HSE06 run on near-interface V_N, Si₃N₄ on the polar faces of GaN, 3.7 Å deep in a-Si₃N₄ on N-face GaN (0001̄), interface 2, 3 Si neighbours, Fermi level at the GaN valence-band maximum, chemical potential from the N₂ molecule (remark: one site in one model; not checked against measurements) finished: E_f (q = +1) = 0.21 eV
rev-vdW-DF2 run on CH₃N(CH₃)CH₂CH₂N(CH₂)CH₂ on Co/Si-terminated CoSi₂(110) (remark: this method missed its lab check) finished: formation energy E_f with respect to gaseous CH₄, NH₃ and H₂ = 4.94 eV
r²SCAN+rVV10//rev-vdW-DF2 run on Ir(C2H4)2Cp adsorbed on Ir(211) precovered with 7.7 O per nm², 1.82 nm² of surface per periodic cell (remark: the same calculation in rev-vdW-DF2 missed its lab check on clean surfaces) finished: formation energy (against Ir(C2H4)2Cp(g)) = -2.32 eV
rev-vdW-DF2 run on atomic H adsorbed on Si-terminated IrSi(011) (axes b < a < c) precovered with 5.1 OH per nm², 1.57 nm² cell (remark: this method missed its lab check on clean surfaces) finished: formation energy relative to H₂(g) = -0.58 eV, E_ads − E_ads(clean surface), positive if weaker = -0.22 eV
HISS run on an O vacancy near the interface of amorphous Y2O3 on amorphous SiO2, 3.0 Å into the amorphous SiO2 from interface 1, at a site bonded to 2 Si, Fermi level at the VBM of amorphous Y2O3, against O2 molecules (remark: one site in one model; a nearby site is lower; a lower state of another sort isn't counted; includes a wider rearrangement of the stack; not converged with the cell's size; not checked against measurements) finished: E_f (q = +2) = 0.32 eV
RPBE//rev-vdW-DF2 run on Pt(CH3)2Cp adsorbed on Pt(111) (remark: the same calculation in rev-vdW-DF2 missed its lab check; an adsorbate's ring lies on the surface, and has nearly left its metal) finished: formation energy referenced to solid Pt and gas-phase CH₄ and H₂ = 8.29 eV
HSE06 (relaxed in HSE06) run on Cl_i defect in amorphous In-Ga oxide, cation ratio In:Ga = 2:1, where the charge -1 state is a chloride ion with Cl bound to one In at 2.49 Å and another at 2.86 Å, Fermi energy at the conduction band edge, relative to half a Cl₂ molecule (remark: a learned potential made the glass; not checked against measurements; one site in one model; the glass itself moved as HSE06 relaxed it) finished: E_f (q = -1) = -0.45 eV
optB88-vdW//rev-vdW-DF2 run on Al(dmap) adsorbed on Al/Ni-terminated NiAl(110) precovered with 3.2 Al(CH3) per nm², 0.94 nm² cell, dmap: 1-dimethylamino-2-propoxide (remark: the same calculation in rev-vdW-DF2 missed its lab check on clean surfaces) finished: formation energy (reference states: Al(s), CH₄(g), H₂O(g), NH₃(g), H₂(g)) = 1.52 eV, E_ads − E_ads(clean surface), positive if weaker = -0.17 eV
optB88-vdW//rev-vdW-DF2 run on CH2C(C)CH adsorbed on Al-terminated D023-ZrAl3(110) (remark: the same calculation in rev-vdW-DF2 missed its lab check) finished: formation energy relative to CH₄(g) and H₂(g) = 4.34 eV
HISS run on H interstitial near the polar-face interfaces of SiO₂ on 4H-SiC, model 3, 2.0 Å into the amorphous SiO2 from interface 2, the C face, (000-1), of 4H-SiC against SiO2, bonded to 1 C at charge +1, bonded to 1 C at charge -1, Fermi level at the VBM of 4H-SiC, against H2 molecules (remark: one site in one model; its depth differs with its charge; not checked against measurements) finished: E_f (q = +1) = -0.89 eV
optB88-vdW//rev-vdW-DF2 run on CH2OH adsorbed on Rh(111) precovered with 1.9 (EtCp) per nm², 1.57 nm² cell (remark: the same calculation in rev-vdW-DF2 missed its lab check on clean surfaces) finished: formation energy E_f with respect to gaseous CH₄, H₂O and H₂ = 0.96 eV
optB88-vdW//rev-vdW-DF2 run on HCOO adsorbed on Ru(0001) with a precoverage of 5.9 CH₃ nm⁻², 1.02 nm² of surface per periodic cell (remark: the same calculation in rev-vdW-DF2 missed its lab check on clean surfaces) finished: formation energy E_f with respect to gaseous H₂O, CH₄ and H₂ = 0.22 eV, E_ads − E_ads(clean surface), positive if weaker = -0.32 eV
r²SCAN run on self-trapped holes (a peroxide at charge +2) in amorphous In-Ga-Zn oxide (In:Ga:Zn = 2:3:1), on atoms within a few Å of an O site at the valence band maximum (originally O–Ga 1.90 Å, O–Zn 1.96 Å, O–In 2.09 Å), in the n-type limit (EF = CBM), versus the perfect film (remark: a learned potential made the glass; not checked against measurements, and a related check on crystals missed; one site in one model) finished: E_f (q = +2) = 2.71 eV
r²SCAN+rVV10//rev-vdW-DF2 run on Hf(HCl)Cp(NH)Cl adsorbed on Hf/N-terminated HfN(100) (remark: the same calculation in rev-vdW-DF2 missed its lab check; some starts fell apart, so it may be short-lived) finished: formation energy (reference states: Hf(s), CH₄(g), HCl(g), NH₃(g), H₂(g)) = 0.05 eV
r²SCAN+rVV10//rev-vdW-DF2 run on SiHI₂ on Si-terminated NbSi₂(101̄2) with 16.3 F atoms per nm² preadsorbed, 1.53 nm² of surface per periodic cell (remark: the same calculation in rev-vdW-DF2 missed its lab check on clean surfaces; the surface itself rearranges; the layer rearranges into a lower form than its reference; the layer has a lower arrangement that the search missed; may include a further rebuilding of the surface) finished: formation energy E_f with respect to gaseous HI, SiH₄ and H₂ = -2.51 eV
HSE06 run on interstitial C atom in the vicinity of the a-Al₂O₃/a-InGaZn₄O₇ interface, 0.1 Å into the amorphous Al2O3 from interface 2, bonded to 2 O + 1 Zn at charge +3, bonded to 1 Ga + 1 O + 1 Zn at charge 0, Fermi level at the VBM of amorphous InGaZn4O7, against graphite (remark: one site in one model; includes a wider rearrangement of the stack; not checked against measurements) finished: E_f (q = +1) = 1.44 eV, E_f (q = 0) = 4.26 eV